Calculated properties

association complex formed by Si(CH3)(OCH3)3 and Al(CH3)3 in the gas phase before they exchange ligands to yield Si(CH3)2(OCH3)2 and Al(CH3O)(CH3)2, singlet by r²SCAN-D4//ωB97X-D3(BJ) (remark: not checked against measurements) → enthalpy at 298 K relative to the separated reactants -81.1 kJ/mol
amorphous InGaZnO4, O atom (bonded to 2 In and 1 Ga; 3.81 Å from the defect) at an O vacancy with one H 2.2 Å away (charge -1; as H on metal; the missing O was bonded to 1 Ga and 2 Zn; the metals nearest to the vacant site are Zn at 1.6 Å, Ga at 1.7 Å, Zn at 1.7 Å, Zn at 2.7 Å and Zn at 3.3 Å) by r2SCAN meta-GGA (remark: not checked against measurements; a learned potential made the glass; it may ionize in a larger cell; metals trap two of the electrons, and in HSE06 such forms are almost never as stable as charge +1; without the cell's charged background, about 0.2 eV higher per unit of positive charge; with the core hole its sign may differ) → initial-state O 1s binding-energy shift (relative to its element's mean in the defect-free film) -0.35 eV, initial-state O 1s binding-energy shift (relative to the same atom without the defect) 0.24 eV